First-principles data

Compound; Symmetry; Functional; Calculated band gap [eV]
Nb2Ir3Pt3; Fmmm; LDA (VWN); 0.00